Computed values

crystal; space group; system; theory; off-centre displacement of the Y atom at charge +1 [angstrom]
ordered Hf₀.₅Zr₀.₅O₂; Cmmm; Y atom occupying a Zr lattice site; DD-RSH-CAM; 0.10